Simulation summary

With r2SCAN+rVV10, we obtain for W(CO)₆ on Cl-terminated Si₀.₅Ge₀.₅(100)-(2×1), with one Cl per dimer atom (coverage 0.82 × 10¹⁴ cm⁻², molecular state) (remark: one random arrangement of the alloy) a shortest nonbonded O···Ge distance between adsorbate O and surface Ge of 3.30 angstrom and a largest Δd(W-C) on adsorption of -0.013 angstrom.
With r2SCAN+rVV10, we obtain for Cr(CO)6 adsorbed on bare Ge(100), with buckled dimers (p(2×2)) (coverage 0.78 per nm², intact) a shortest nonbonded O···Ge distance between adsorbate O and surface Ge of 3.34 angstrom.